Crystal  Symmetry  Method  Formation energy [eV per atom]
Nb6Rh  Cmmm  DFT (PBE)  0.0
BLiMn3O5  Pm  r2SCAN+U  -2.2